Calculations on 2H-phase MoS₂ (P63/mmc) with 4.17% Fe-for-Mo substitution (dopant concentration 7.7×10²⁰ cm⁻³) (bulk layered crystal, periodic array of neutral dopants, at the undoped r2SCAN+rVV10 lattice, site symmetry mm2, no spin-orbit coupling) with r2SCAN on r2SCAN+rVV10 geometries (remark: not checked against measurements; another form is close in energy, and other methods may prefer it) yield a doping-induced energy shift of the lowest VBM sublevel, majority spin of -0.402 eV, a spectral weight of the lowest level of the split valence band edge (majority spin) of 21 %, a majority-spin VB edge shift (doped − undoped), second-lowest split level of 0.039 eV and a spectral weight of the second-lowest VBM-derived level (majority spin) of 70 %.
Calculations on cubic SrTiO₃ (Pm-3m) with Cl/(Cl+O) = 1.23% (6.2×10²⁰ cm⁻³) (periodic array of neutral dopants, at the undoped r2SCAN lattice, no spin-orbit coupling) with r2SCAN (remark: not checked against measurements; forms that distort the whole host were lower) yield a doping-induced shift of the lowest VBM-derived level of -0.052 eV, a spectral weight of the lowest VBM-derived level of 64 %, a ΔE on doping of the 2nd-lowest split VBM level of -0.001 eV and a spectral weight of the second-lowest sublevel of the split valence band edge of 33 %.
With TASK on r2SCAN geometries, we obtain for Cl-doped InAs (F-43m, 6.25% of As sites substituted, 1.1×10²¹ cm⁻³) (periodic array of neutral dopants, at the undoped r2SCAN+rVV10 lattice, site symmetry mm2, no spin-orbit coupling) (remark: not checked against measurements; the host is distorted throughout the cell) a doping-induced shift of the lowest VBM-derived level of -0.215 eV, a spectral weight of the lowest VBM-derived level of 51 %, a ΔE on doping of the 2nd-lowest split VBM level of 0.058 eV and a spectral weight of the second-lowest sublevel of the split valence band edge of 28 %.
Calculations on Ge_P-doped InAlP₂ (P-4m2) at 3.12% site fraction, 6.8×10²⁰ Ge/cm³ (ordered alloy, periodic array of neutral dopants, at the undoped r2SCAN lattice, no spin-orbit coupling) with LAK on r2SCAN geometries (remark: not checked against measurements) yield a doping-induced shift of the lowest level of the split valence band edge (minority spin) of -0.185 eV, a spectral weight of the lowest-energy component of the split valence band maximum in the minority-spin channel of 32 %, an energy shift on doping of the second-lowest component of the split valence band maximum in the minority-spin channel of 0.114 eV, a minority-spin spectral weight of the second-lowest level of the split valence band edge of 45 %, a doping shift of the third-lowest component of the split valence band edge, minority spin of 0.793 eV and a relative spectral weight of the third-lowest level of the split VB edge, minority spin of 17 %.
With r2SCAN, we obtain for GaN (P63mc) with P on 1.39% of the N sites (6.1×10²⁰ cm⁻³) (periodic array of neutral dopants, at the undoped r2SCAN lattice, no spin-orbit coupling) (remark: not checked against measurements) a doping-induced shift of the lowest VBM-derived level of -0.149 eV, a spectral weight of the lowest VBM-derived level of 31 %, a ΔE on doping of the 2nd-lowest split VBM level of 0.146 eV and a spectral weight of the second-lowest sublevel of the split valence band edge of 64 %.
Calculations on 3C-SiC (F-43m) with Cd on 1.56% of the Si sites (7.6×10²⁰ cm⁻³) (periodic array of neutral dopants, at the undoped r2SCAN lattice, no spin-orbit coupling) with TASK on r2SCAN geometries (remark: not checked against measurements; the valence band edge is ill-defined) yield a doping-induced energy shift of the lowest VBM sublevel, majority spin of -0.165 eV, a spectral weight of the lowest level of the split valence band edge (majority spin) of 62 %, a majority-spin VB edge shift (doped − undoped), second-lowest split level of 0.274 eV and a spectral weight of the second-lowest VBM-derived level (majority spin) of 34 %.
Calculations on 4H-SiC (P63mc) at a substitutional O doping level of 7.6×10²⁰/cm³ (1.56% of Si lattice sites) (periodic array of neutral dopants, site beside 4 C (hexagonal), at the undoped r2SCAN lattice, site symmetry m, no spin-orbit coupling) with TASK on r2SCAN geometries (remark: not checked against measurements; another form is close in energy, and other methods may prefer it) yield a doping-induced shift of the lowest level of the split valence band edge (minority spin) of -0.345 eV, a spectral weight of the lowest-energy component of the split valence band maximum in the minority-spin channel of 10 %, an energy shift on doping of the second-lowest component of the split valence band maximum in the minority-spin channel of 0.023 eV, a minority-spin spectral weight of the second-lowest level of the split valence band edge of 42 %, a doping shift of the third-lowest component of the split valence band edge, minority spin of 0.155 eV and a relative spectral weight of the third-lowest level of the split VB edge, minority spin of 37 %.